DFT results

Q: What does r²SCAN give for Fe2ZnGa4Ge (Pnnm)?
A: The volumetric mass density is 7.08 g/cm^3, the energy relative to the most stable decomposition products is 53 meV/atom and the E$_{coh}$ is 3.28 eV per atom.

Q: What does Boltzmann equation in r²SCAN give for Al$_2$Ga$_3$YLa$_2$O$_{12}$ (No. 142) (temperature: 300)?
A: The average κ$_L$ at room temperature (BTE, r2SCAN) is 6.87 W m-1 K-1, the smallest principal value of the lattice thermal conductivity tensor at room temperature calculated with the r²SCAN functional is 6.60 W m-1 K-1, the max/min LTC anisotropy at room temperature (DFT-r2SCAN + BTE) is 1.14, the r2SCAN Boltzmann-equation mean phonon linewidth relative to frequency at room temperature is 1.63 % and the relative coherence contribution to the lattice thermal conductivity at room temperature (BTE, r2SCAN) is 10.78 %.

Task: estimate the HSE06 result for AlSbO$_4$ (No. 109).
Answer: formation energy -2.15 eV per atom

Task: estimate the r²SCAN, harmonic result for Cu$_2$DyBS$_4$ (No. 152) (element: Dy).
Answer: 1D u$_{rms}$(Dy) at 298 K (r2SCAN) 0.106 Å